First-principles data

r²SCAN+rVV10 gives CrCl2 (P21) a net spin moment of 0.00 μB per atom.
HSEsol gives tetragonal CrF2Sn2Te2 (P-4m2) (remark: not the ground state) a net spin moment of 0.00 μB per atom.